First-principles data

Cu2SSe (space group P3m1) was studied in DFT (LDA), where its volume equals 17.2 Å³ per atom.

Within DFT (LDA), alpha-Fe (+1.5% biaxial strain in the (111) plane) is found to have a density of states within about 0.2 eV of the Fermi level of 0.896 states/eV per atom, a mean Fermi velocity of 4.148 10⁵ m/s, a spin polarisation near the Fermi level of 43.20 %, a largest spin moment on one atom of 2.237 μB, an energy relative to the unstrained cell of 6.157 meV/atom and a mean in-plane stress, positive in tension of 6.415 GPa. As measured, unstrained Fe (α, Im-3m) has an ordered moment of 2.175 μB (for Fe, 300 K, spin moment).

Within PET-OMat-S+D3(BJ) (machine-learned potential), Ga2SiTe (space group P3m1) (+1% biaxial strain in the (0001) plane) (remark: without LO-TO splitting) is found to have a highest zone-center phonon of 358 cm⁻¹.

Ti2NiFeO6 (space group R3) (-2% biaxial strain in the (0001) plane) was studied in DFT-PBE, where its magnetic moment equals 0.60 μB per atom.

Within MACE-MPA-0 (machine-learned potential), MoTaN2 (space group P6_3/mmc) is found to have a volume of 10.6 Å³ per atom.

Within DFT-PBEsol, MoHfN2 (space group P-6m2) (+2% biaxial strain in the (0001) plane) (remark: without LO-TO splitting) is found to have a highest zone-center phonon of 551 cm⁻¹.

TaLa2AsO8 (space group Cm) (-2% biaxial strain in the (001) plane) was studied in CHGNet 0.3.0 (machine-learned potential), where its volume equals 13.0 Å³ per atom.

Sn2SSe (space group R-3m) (on the lattice of Ge2SSe) was studied in PET-OMat-S (machine-learned potential), where its elastic constant C11 equals 163.5 GPa, its elastic constant C12 equals 86.17 GPa, its elastic constant C13 equals 129.6 GPa, its elastic constant C33 equals 109.7 GPa and its elastic constant C44 equals 79.42 GPa.